crystal & functional & remark & result \\
\hline
amorphous Al39Si35Ba26 oxide & r²SCAN+rVV10 & a learned potential made the glass & harmonic phonon specific heat at 500 K 0.655 J g⁻¹ K⁻¹; harmonic phonon specific heat at 600 K 0.689 J g⁻¹ K⁻¹ \\
a-LiPS (atomic ratio Li:P:S = 37.5:12.5:50) & r²SCAN+rVV10 & a learned potential made the glass & harmonic phonon specific heat at 100 K 0.475 J g⁻¹ K⁻¹; harmonic phonon specific heat at 150 K 0.673 J g⁻¹ K⁻¹; harmonic phonon specific heat at 200 K 0.803 J g⁻¹ K⁻¹; harmonic phonon specific heat at 250 K 0.888 J g⁻¹ K⁻¹; harmonic phonon specific heat at 300 K 0.943 J g⁻¹ K⁻¹; harmonic phonon specific heat at 400 K 1.01 J g⁻¹ K⁻¹ \\
amorphous Si50B22Mg18Al10 oxynitride with 20% N & r²SCAN+rVV10 & a learned potential made the glass & harmonic phonon specific heat at 500 K 1.04 J g⁻¹ K⁻¹; harmonic phonon specific heat at 600 K 1.11 J g⁻¹ K⁻¹ \\
amorphous Ta56Ti37Nb7 oxide & r²SCAN+rVV10 & a learned potential made the glass & harmonic phonon specific heat at 500 K 0.446 J g⁻¹ K⁻¹; harmonic phonon specific heat at 600 K 0.463 J g⁻¹ K⁻¹ \\
amorphous lanthanum strontium oxide (Sr/(La+Sr) = 0.36) & r²SCAN+rVV10 & a learned potential made the glass & harmonic phonon specific heat at 100 K 0.194 J g⁻¹ K⁻¹; harmonic phonon specific heat at 150 K 0.266 J g⁻¹ K⁻¹; harmonic phonon specific heat at 200 K 0.311 J g⁻¹ K⁻¹; harmonic phonon specific heat at 250 K 0.339 J g⁻¹ K⁻¹; harmonic phonon specific heat at 300 K 0.357 J g⁻¹ K⁻¹; harmonic phonon specific heat at 400 K 0.378 J g⁻¹ K⁻¹ \\
a-SiMgON (35.7 at.% Si, 2.7 at.% Mg, 37 at.% O and 24.7 at.% N) & r²SCAN+rVV10 & a learned potential made the glass & harmonic phonon specific heat at 500 K 0.970 J g⁻¹ K⁻¹; harmonic phonon specific heat at 600 K 1.04 J g⁻¹ K⁻¹ \\
amorphous Fe62B17Co14Ni7 & r2SCAN & a learned potential made the glass & harmonic phonon specific heat at 500 K 0.481 J g⁻¹ K⁻¹; harmonic phonon specific heat at 600 K 0.489 J g⁻¹ K⁻¹ \\
amorphous aluminum yttrium silicon oxide (Y/(Al+Y+Si) = 0.28, Si/(Al+Y+Si) = 0.21) & r²SCAN+rVV10 & a learned potential made the glass & harmonic phonon specific heat at 500 K 0.778 J g⁻¹ K⁻¹; harmonic phonon specific heat at 600 K 0.816 J g⁻¹ K⁻¹ \\